Computed values

We ran HISS on Ta3W3Mo2 (Immm) (uniaxially strained by +2.4% along [001], zero transverse strain) and found that its theoretical energy gap is 0.00 eV.
We ran EAM (force field) on hcp Ru ((0001) biaxial strain, ε = -1.6%) and found that its energy relative to the unstrained structure is 16.89 meV atom⁻¹ and its half-trace of the in-plane stress tensor (compression negative) is -13.14 GPa.
When N (P63/mmc) (+2% biaxial strain in the (0001) plane, other dimensions held) is calculated with HSE06+D3 (remark: doubtful), the mh* (harmonic average over directions) is 3.384 m0.
When Cu6PbWSe8 (F-43m) is calculated with PBEsol+U, the volume is 22.5 A^3/atom.